crystal	symmetry	system	theory	remark	surface energy [J/m2]
PtIrGe (210)	Pnma, No. 62	-	DFT (r2SCAN)	-	1.9
La7Te8 (100)	Fm-3m, No. 225	-	r2SCAN+rVV10	-	0.6
CuBaAs (10-11)	P63/mmc, No. 194	-	DFT (r2SCAN)	-	0.7
ditungsten boride (310)	I4/mcm, No. 140	-	DFT-PBE	-	3.3
Sr2Pb5O12	C2/m	(100) surface	r2SCAN+rVV10	-	0.5
PtBaP (210)	P213, No. 198	-	r2SCAN+rVV10	-	0.9
Fe2CuS6 (100)	P21/c, No. 14	-	r2SCAN+rVV10	-	0.8
CaThIr	F-43m	(110) surface	r2SCAN+rVV10	-	1.0
W2MgS7 (001)	C2, No. 5	-	r2SCAN+rVV10	-	0.1
RbIr2Ge2	I4/mmm	(001) surface	DFT (r2SCAN)	-	0.4
ReTaO6 (011)	C2, No. 5	-	r2SCAN+rVV10	-	1.0
GaIr3Ba4 (10-10)	P-3m1, No. 164	-	DFT (r2SCAN)	-	0.5
indium(I) chloride (111)	Cmcm, No. 63	-	r2SCAN+rVV10	-	0.2
Ag11Sb (0001)	R-3m, No. 166	-	DFT (r2SCAN)	-	0.5
Bi3Ba4 (110)	I-43d, No. 220	-	DFT-PBE	-	0.4
AlBeB (111)	F-43m, No. 216	-	r2SCAN+rVV10	-	1.8
GaIrBa (001)	P4/nmm, No. 129	-	r2SCAN+rVV10	-	0.3
ZrGe2N4 (0001)	P-3m1, No. 164	-	r2SCAN+rVV10	-	0.3
CdI2-type MgI2	P-3m1	(10-13) surface	r2SCAN+rVV10	-	0.2
RuThSi3 (112)	I4mm, No. 107	-	r2SCAN+rVV10	-	1.8
TaMgAsS (10-10)	P63mc, No. 186	-	DFT (r2SCAN)	-	0.7
ScOF	Fddd	(011) surface	DFT (r2SCAN)	-	0.9
BeGa5Te6	Cm	(001) surface	DFT (r2SCAN)	-	0.1
Y5IrPt2Sb2	Cmcm	(010) surface	r2SCAN+rVV10	-	0.6
copper(II) selenide (0001)	R-3m, No. 166	-	DFT (r2SCAN)	-	0.1
cubic rubidium antimonide (111)	-	same facet, different termination	r2SCAN+rVV10	may be polar	0.3
RuDySi (101)	Pnma, No. 62	-	DFT (r2SCAN)	-	1.3
Th2BaAs3 (0001)	P-3m1, No. 164	-	DFT (r2SCAN)	-	1.0
LaYReRu3	P-3m1	(0001) surface	DFT-PBE	-	1.5
Ni2LaB2 (112)	I4/mmm, No. 139	spin-paired calculation	DFT (r2SCAN)	-	1.6
B33 PtHf (001)	Cmcm, No. 63	-	DFT-PBE	-	1.9
MgTl2S2 (110)	Ibam, No. 72	-	r2SCAN+rVV10	perhaps lowered by a distortion	0.3